First-principles data

When Cl on O's site next to La on Zr's site in monoclinic ZrO2 [P21/c] (charge +1, spin 1/2, on the O site with 3 Zr at a mean 2.09 Å, about C1 symmetry, nucleus: La with 6 O at 2.25 to 2.46 Å and 1 Cl at 2.84 Å, part of the defect, 3.75 Å from the atom with the most spin) is calculated with PBEsol on HSE06 geometries (remark: this charge is never the stable one), the atomic spin population (Voronoi partitioning) is 0.000 electrons. We ran harmonic transition-state theory on optB88-vdW//rev-vdW-DF2 on the reaction Si2H6* → 2 SiH3* on Si-terminated IrSi(011) (axes b < a < c) precovered with 4.4 PF3 per nm² (1.57 nm² of surface per periodic cell) (remark: the same calculation in rev-vdW-DF2 missed its lab check on clean surfaces' barriers; an adsorbed state may be short-lived; only an estimate, as no saddle converged; further bonds break past the saddle) and found that its 300 °C reverse rate constant per site at unit coverages, log10(k/s⁻¹) is -3.9. When an In atom (bonded to 5 O at 2.09 to 2.17 Å) in amorphous In-Ga-Zn oxide (In:Ga:Zn = 1:4:1) (defect-free, quenched sample 5) is calculated with LAK on r2SCAN geometries (remark: such values missed their lab check, which had only other elements; a learned potential made the glass), the nuclear quadrupole interaction constant C_Q(¹¹⁵In) is 250 MHz. We ran r2SCAN on a C–Cl defect pair (C_S–Cl_S) in 2H-molybdenum disulfide [P6_3/mmc] (2H polytype, at the measured lattice, charge +1, C3v symmetry, local vibrational mode: the highest of 2) and found that its mode kinetic energy fraction on the defect C is 0.90, its fractional contribution to the mode kinetic energy from a Mo neighbour 2.00 Å away from the C of the defect is 0.03, its fraction of the mode's kinetic energy on a Mo atom 2.01 Å from the defect's C atom (larger fraction of 2 such atoms) is 0.03, its lesser of the fractional contributions to the mode kinetic energy from the 2 Mo neighbours 2.01 Å away from the C of the defect is 0.03 and its polar angle θ of the displacement relative to c (defect C) is 3 °. When the band of the bend of OH bonded to Si (2 modes per cell) at the reacting site before the step Y-O-H* + HfCl4 → Y-O-HfCl3* + HCl (earlier: YCp3 binds at O-H and loses Cp as CpH, then H2O replaces the grafted group's Cp with OH, releasing CpH (twice)) on SiO2(101) (α-cristobalite, 4.9 single silanols/nm²) (cell covering 1.6 square nanometres) is calculated with r2SCAN+rVV10 (remark: such values missed their lab check in r2SCAN+rVV10; one OH had gained or lost an atom beforehand, which the equation doesn't show; noisy force constants), the harmonic vibrational frequency (intensity-weighted average) is 988 cm⁻¹. When interstitial H near the interface of pseudomorphic Ge on Si(001) (5.8 Å on the Ge side of interface 1, coordinated by 2 Ge at charge +1 and by 1 Ge at charge -1) is calculated with HISS (remark: one site in one model; the same calculation in HSE06 missed its lab check), the +1/-1 CTL with respect to the VBM of Ge is 0.22 eV. We ran r2SCAN+rVV10 on Mg+Ge co-substituted AlN in the zinc blende structure (cation site fractions: Mg 25%, Ge 25%) (zero stress, one Al24Mg12Ge12N48 special quasirandom structure (SQS)) (remark: not checked against measurements) and found that its unit-cell dimension a is 4.456 angstrom. We ran PBEsol on rescaled r2SCAN geometries on a free-standing (110) slab, 2.27 nm thick, of ruthenium monosilicide [Pm-3m] (11-atomic-layer-thick film) and found that its electronic density of states at the Fermi energy, N(E_F) is 0.216 states/(eV atom). When the aqueous cleavage of the Si-Si bond of Si(OH)3-SiH2CH3 (a cluster model of carbon-doped silicon) by F⁻ (3 additional explicit water molecules, 1 M etchant, associative pathway, not the lowest path found) is calculated with r2SCAN-D4/SMD//B3LYP-D4 (remark: this method missed its lab check), the Gibbs free energy barrier at 25 °C (largest rise from the reactants or any preceding minimum) is 74.6 kJ/mol. We ran PW6B95-D3(BJ)//ωB97X-D3(BJ) on the gas-phase ligand exchange YCl3 + Zn(C2H5)2 → Y(C2H5)Cl2 + Zn(C2H5)Cl (remark: not checked against measurements) and found that its reaction enthalpy ΔH_r (298 K) is 58.6 kJ/mol. When HF-mediated Si–Ge bond scission in the SiGe model cluster Si(OH)2F-GeH3 in water (explicit solvation by 3 further H2O, 1 mol dm⁻³ etchant, by an associative mechanism) is calculated with B3LYP-D4/C-PCM (remark: this method missed its lab check; ωB97M-V's barriers for Ge and SiGe are far above those from measured etch rates), the rise in G at 25 °C evaluated between the same two points as the ωB97M-V barrier is 77.8 kJ/mol. When an O atom (bonded to 3 Ga; 2.62 Å from the defect) at an O vacancy (charge +2; the missing O was bonded to 3 Ga; nearest metals Ga at 2.3 Å, Ga at 2.3 Å, Ga at 2.9 Å, Ga at 3.0 Å and Zn at 3.3 Å) in amorphous Ga-Zn oxide (Ga:Zn = 5:1) is calculated with HSE06 on r2SCAN geometries (remark: such values missed their lab check; a learned potential made the glass; includes a lasting rearrangement of the glass), the ¹⁷O quadrupole coupling C_Q (eQV_zz/h) is 5.60 MHz. When a complex of an As-on-Si substitution and a vanadium-on-Si substitution in 4H-silicon carbide (4H polytype, charge 0, spin 1, on the hexagonal site of Si and the quasi-cubic site of Si, about Cs symmetry, nucleus: As with 4 C at 1.89 to 1.94 Å, part of the defect, 3.17 Å from the atom with the most spin) is calculated with r2SCAN on HSE06 geometries (remark: the isotropic part lacks core polarization; in a test radical the isotropic part was over 25% off the all-electron value), the isotropic hyperfine coupling to arsenic-75 is 97.2 MHz and the axial component T of the As-75 hyperfine tensor (A∥ = a_iso + 2T) is 2.43 MHz. We ran r2SCAN on an O–H defect pair (O_N–H_i) in zinc-blende boron nitride (charge 0, C3v symmetry, local vibrational mode: the highest of 2, mainly a stretch of B-H) and found that its change in harmonic wavenumber upon deuteration at the defect's H site is -834.2 cm⁻¹, its harmonic H/D frequency ratio with the defect's H replaced by D is 1.372 and its harmonic frequency shift Δω for ¹⁰B relative to ¹¹B at a boron site 1.12 Å away from the defect's hydrogen is 8.2 cm⁻¹. When the reaction Ni(EtCp)2* → Ni(cyclo[C(CHCH3)CHCHCHCH])(EtCp)* + H* on Ni/Si-terminated NiSi(010) (axes b < a < c) is calculated with optB88-vdW//rev-vdW-DF2 (remark: this method puts whole depositions too far uphill; an adsorbate's ring lies on the surface, and has nearly left its metal), the energy change of the surface reaction, each species adsorbed on its own is -1.28 eV. We ran HSE06 on vanadium (V, which isn't a vacancy) on Zn's site in wurtzite ZnO [P63mc] (charge +1, spin 1, about C3v symmetry, nucleus: O with 4 Zn at 1.96 to 1.98 Å, 3.8 Å from the atom with the most spin, mean of 6 alike) and found that its oxygen-17 hyperfine interaction tensor eigenvalue closest to zero is 0.01 MHz, its principal component of A(¹⁷O) with the second-largest magnitude is -0.04 MHz, its largest-magnitude principal value of the ¹⁷O hyperfine tensor is -0.55 MHz and its core spin-polarisation contribution to A_iso(¹⁷O) is 0.01 MHz. We ran DD-PBE0 on H interstitial in amorphous In-W-O (In:W = 5:1) (simulation cell of 165 atoms, sample ID 3, Fermi level at the conduction band bottom, energies vs. ½H2) (remark: a learned potential made the glass; the activation energy is too high, to judge by measurements on In-Ga-Zn oxides) and found that its E_form,min + E_mig (long-range), charge +1 is 0.84 eV. When a Ga atom (bonded to 4 O at 1.84 to 1.91 Å) (the higher in coupling of 2 such) in amorphous gallium zinc oxide with an atomic Ga:Zn ratio of 1:1 (defect-free, melt-quenched sample 8) is calculated with r2SCAN with semicore states (remark: such values missed their lab check; a learned potential made the glass), the C_Q (e²qQ/h) of ⁷¹Ga is 11.5 MHz. When adsorbed SiH2I2 on clean GaN(10-10) (adsorbed as the whole molecule, 1.01 per square nanometre) is calculated with r2SCAN+rVV10 (remark: at best metastable, as a reacted form is lower in r2SCAN+rVV10), the surface deformation energy is 0.06 eV, the adsorbate strain energy (distortion/interaction analysis) is 0.04 eV, the adsorbate-surface interaction energy relative to the deformed fragments is -1.13 eV, the ΔE_c,nl on adsorption (nonlocal dispersion term) is -0.46 eV, the change in vibrational zero-point energy (ZPE) due to adsorption is 0.01 eV and the highest harmonic wavenumber of the adsorbate is 2276 cm⁻¹. When C on Si's site next to Ti on Si's site in beta-Si3N4 [P63/m] (in its lowest form at each charge) is calculated with HSE06 (remark: the supercell may bias an open shell's anisotropy; not checked against measurements), the minimum eigenvalue of the elastic dipole tensor P(q = -1), electron chemical potential at the VBM (positive for a defect that expands the host) is -3.6 eV, the intermediate principal value of the elastic dipole tensor (positive = expansive) for charge state -1, Fermi level at the VBM is -2.0 eV and the highest principal component of the elastic dipole tensor, P_max (charge state -1, Fermi level at the valence band maximum, positive for expansion of the host) is 16.9 eV. When a normal Si-Si bond close to the Si(001)/SiO2 interface in model 2 (1.9 Å into the Si from interface 1, total charge 0, reaction: Si-Si + HF → Si-F + H-Si) is calculated with r2SCAN+rVV10 (remark: one path at one site in one model; an end point may not be fully relaxed; the reactants have a lower arrangement; not checked against measurements), the initial-state energy, E_IS, with the lone neutral site and HF in the gas phase as the energy zero is -0.28 eV. When ferroelectric orthorhombic (Pca2_1) Hf0.5Zr0.5O2(001) sandwiched between CoSi2(110) electrodes under short-circuit conditions (8-cation-layer single-domain film, chemically ordered alloy, fluorite-type CoSi2 electrodes strained to match it, atomically abrupt interfaces, cubic fluorite as the polarization reference) is calculated with RPBE on r2SCAN+rVV10 geometries (remark: the same calculation in HSE06 missed its lab check), the Φ_n (P pointing toward the interface) is 1.80 eV. When the elementary step SiH* → H* + Si* on the (110) surface of CoSi2 terminated by both Co and Si is calculated with optB88-vdW//rev-vdW-DF2 (remark: not checked against measurements), the energy change of the surface reaction, each species adsorbed on its own is 0.27 eV. When an O vacancy with 2 N in place of 2 O beside it near the interface of amorphous SiO2 on amorphous InGaZnO4 (0.7 angstroms inside the InGaZnO4 (amorphous) from interface 2) is calculated with HISS (remark: one site in one model; one charge is only metastable; its depth differs with its charge; the same calculation in HSE06 missed its lab check), the (0/-1) charge transition level above the VBM of amorphous InGaZnO4 is 4.50 eV and the (0/-2) charge transition level above the VBM of amorphous InGaZnO4 is 3.92 eV. When interstitial N beneath the Si-terminated (011) surface of MnP-type RhSi (b shortest, c longest (b < a < c), N layer of 10.1 nm⁻², 8 per cell, least tightly bound atom in the most stable site at depth ≤ 2.15 Å, with the others still on the surface) is calculated with rev-vdW-DF2 (remark: this method missed its lab check on pure metals; a whole plane shifted sideways, so it may depend on the slab's size; in this small cell a structure with slid planes lies lower; reference state: metastable, as a structure with a displaced host atom lies over 1 eV lower), the E − E(N on surface) is 0.01 eV. When the removal of one surface atom as SiBr(g) on initially bare Si(111), with adatoms and rest atoms (2×2), after adsorbing 3.9 Br per nm² (1.53 nm² cell) is calculated with rev-vdW-DF2//r2SCAN+rVV10 (remark: not checked against measurements; an upper bound), the E_rem, lowest value among the sites found, any ligands sourced from the surface is 4.39 eV. When the reaction GaCl3(g) → GaCl2* + Cl* (dissociative adsorption; GaCl2 goes to the Al atom and Cl to the N atom) at two bonded surface atoms (bare Al and bare N) on clean AlN(11-20) (1.07 nm² cell) is calculated with HSE06-D3(BJ)//r2SCAN+rVV10 (remark: r2SCAN+rVV10 missed its lab check on barriers; other bonds change too), the reverse barrier is 0.71 eV. We ran HSE06 on r2SCAN geometries on a Ga atom (bonded to 4 O; 3.85 Å from the defect) at interstitial H (charge -1; as H on metal; nearest metals Zn at 1.6 Å, Ga at 1.7 Å, Ga at 3.1 Å, Zn at 3.2 Å and Zn at 3.4 Å) in amorphous gallium zinc oxide with an atomic Ga:Zn ratio of 1:5 (remark: such values missed their lab check; a learned potential made the glass; usually not the lowest form at this charge) and found that its C_Q (e²qQ/h) of ⁷¹Ga is -13.4 MHz. When gaseous AuCl (name: gold monochloride) is calculated with G0W0@ωB97X-D3(BJ)//ωB97X-D3(BJ) (remark: not checked against measurements), the binding energy of occupied level 1, counted from the highest, with levels of like energy grouped is 10.4 eV, the binding energy of occupied level 2, counted from the highest, with levels of like energy grouped is 10.7 eV, the binding energy of occupied level 3, counted from the highest, with levels of like energy grouped is 12.1 eV, the binding energy of occupied level 4, counted from the highest, with levels of like energy grouped is 13.0 eV, the binding energy of occupied level 5, counted from the highest, with levels of like energy grouped is 13.8 eV and the binding energy of occupied level 6, counted from the highest, with levels of like energy grouped is 24.0 eV. When an orthorhombic (Pca2_1) HfO2(001) ferroelectric capacitor with W(110) electrodes at zero bias (8 cation planes thick, bcc W strained to fit the film, abrupt single-domain model, polarization counted from cubic fluorite, with 1/2 O removed for each outermost cation at its top interface, polarized toward the top interface, planes counted from the interface that the polarization points away from) is calculated with r2SCAN+rVV10 (remark: not checked against measurements), the out-of-plane polar displacement of cations relative to anions in cation layer 2 is 0.26 angstrom, the out-of-plane polar displacement of cations relative to anions in cation layer 3 is 0.27 angstrom, the out-of-plane polar displacement of cations relative to anions in cation layer 4 is 0.28 angstrom, the out-of-plane polar displacement of cations relative to anions in cation layer 5 is 0.28 angstrom, the out-of-plane polar displacement of cations relative to anions in cation layer 6 is 0.28 angstrom and the out-of-plane polar displacement of cations relative to anions in cation layer 7 is 0.28 angstrom. When fluorine incorporated in place of oxygen in an amorphous In-Ga-O network (In-to-Ga ratio of 3 to 1) (mean across sites) is calculated with HSE06 (remark: a learned potential made the glass; not checked against measurements; a lower hop is often missed; one hop doesn't show how mobile it is), the lowest F hopping barrier, q = +1 is 1.74 eV. When N on O's site next to a vacancy of Mg in MgO [Fm-3m] (charge 0, spin 1/2, about Cs symmetry, nucleus: O with 5 Mg at 1.99 to 2.06 Å, 2.99 Å from the atom with the most spin) is calculated with r2SCAN on HSE06 geometries (remark: this charge is never the stable one; in a test radical the isotropic part was over 25% off the all-electron value), the isotropic hyperfine parameter a for ¹⁷O is -10.4 MHz and the anisotropic part b of the ¹⁷O hyperfine interaction (A∥ = a_iso + 2b) is -4.90 MHz.